Crystal	Case	Theory	Remark	Result
rock-salt AlN doped with 58.3 at.% Sc (cation basis)	σ = 0, single SQS configuration, Sc₂₈Al₂₀N₄₈	PBEsol	-	cell parameter a 4.317 Å
AlH₂(N(CH₃)₃)/CoAl(110) (Al/Co termination)	-	RPBE//rev-vdW-DF2	the same calculation in rev-vdW-DF2 missed its lab check	formation energy relative to Al(s), CH₄(g), NH₃(g) and H₂(g) 1.39 eV
wurtzite GaN alloyed with Zn and Ti at 16.7% and 16.7% of the cation sites, respectively	zero stress, one Ga₃₂Zn₈Ti₈N₄₈ SQS supercell, best unconstrained minimum-energy path found for switching 48 f.u.	HSE06 on r2SCAN+rVV10 geometries	-	computed electronic band gap (at the transition state) 2.51 eV
amorphous In-Ga-Zn-O (In:Ga:Zn = 2:2:1)	O atom (bonded to 2 In and 1 Zn; 2.97 Å from the defect) at interstitial H (charge -1; as H on metal; nearest metals In at 1.9 Å, In at 2.0 Å, Zn at 2.5 Å, Ga at 2.7 Å and Zn at 3.1 Å)	HSE06 on r2SCAN geometries	such values missed their lab check; a learned potential made the glass; usually not the lowest form at this charge; includes a lasting rearrangement of the glass	¹⁷O C_Q 5.10 MHz